When a neutral Co interstitial in BaOsCoO₆ (space group P312) (vs. pure elements, 27 atoms/cell) is calculated with DFT-r2SCAN (remark: doubtful), the E_form is -1.0 eV. When Ag10Zn2AsP (space group I4/mmm) is calculated with DFT-PBEsol, the theoretical VBM–CBM gap is 0.0 eV. When MgIn₂AlSn₂ (space group Ibam) is calculated with r2SCAN+rVV10, the mean atomic volume is 25 Å^3/atom. We ran DFT-r2SCAN on HfCoPt₂ (space group I4/mmm) and found that its DOS within ~0.2 eV of EF is 0.384 states/eV per atom, its mean magnitude of the group velocity on the Fermi surface is 5.219 10⁵ m/s, its spin polarization around the Fermi energy is -9.81 % and its largest on-site spin moment is 1.824 μ_B. We ran AM05 on MnAl₅ (space group P2₁/m) and found that its DOS within ~0.4 eV of EF is 0.598 states/eV per atom. We ran PET-OMat-S (machine-learned potential) on Hf₂Si (100) (space group I4/mcm) (slab thickness = 9.8 Å) and found that its E_surf is 2.4 J m-2. When MoCo₂Si₃ (space group R3m) is calculated with SCAN+rVV10, the theoretical VBM–CBM gap is 0.4 eV. When neutral antisite Zn on the Pd sublattice in Zr₂PdZn₂ (space group P4/mbm) (vs. pure elements, 30 atoms/cell) is calculated with WC (remark: doubtful: it includes the strain energy of another functional's geometry), the E_form is 0.8 eV. When a neutral vacancy on the Zn sublattice in Cu₄ZnAl₃ (space group Pmma) (32 atoms/cell) is calculated with DFT (LDA), the DOS within ~0.4 eV of EF is 0.221 states/eV per atom. We ran DFT-r2SCAN on PtSnS (space group Pca2₁) and found that its ΔHf is -0.7 eV/atom. When Mo substituting for Ca in Ca4Al6O13 (space group I-43m) (1 in 8) is calculated with DD-RSH-CAM (remark: doubtful), the theoretical maximum bandgap in the neighbourhood of the Fermi energy is 3.564 eV. We ran DFT-HSE06 on HfRhGe (101̄0) (space group P6̄2m) (slab thickness = 22.7 Å) and found that its WF is 3.9 eV. When CrNbCN (space group R3m) is calculated with PET-OMat-S (machine-learned potential), the ΔHf is -0.4 eV/atom. When a freestanding sheet of ZrSnS₂Se₂ (space group C2/m) (1-layer) is calculated with r2SCAN+rVV10 (remark: doubtful: it includes the strain energy of another functional's geometry), the ΔHf is -1.0 eV/atom. We ran r2SCAN+SOC on substitutional Rb on the Ra site in RaAs₃ (space group C2/m) (1 of 8 replaced) and found that its DOS within ~0.4 eV of EF is 0.123 states/eV per atom. When the (100) surface of CoCu2Al4 (space group C2/m) (12.5 Å film) is calculated with EAM (force field), the E_surf is 1.3 J m-2.